Computed values

r2SCAN+U predicts that V$_3$O$_4$F$_2$ [#7] has a conduction-band effective mass of 3.00 m₀.
r2SCAN+U predicts that manganese(IV) carbonate [#14] has a conduction-band effective mass of 3.30 m₀.
DFT (r2SCAN) gives BaSrMgSi2O7 [P21] a conduction-band effective mass of 0.47 m₀.
r2SCAN+rVV10 predicts that BaHgGeSe$_4$ [#40] has a conduction-band effective mass of 0.48 m₀.
r2SCAN+U gives FePaV2O6 [P1] a conduction-band effective mass of 31.00 m₀.
r2SCAN+rVV10 gives VF5 [Pnma] a conduction-band effective mass of 4.90 m₀.
r2SCAN+U+rVV10 gives Rb2NaVBr6 [Fm-3m] a conduction-band effective mass of 5.40 m₀.
DFT (r2SCAN) predicts that hexagonal perovskite Ba$_3$ZnRu$_2$O$_9$ has a conduction-band effective mass of 3.60 m₀.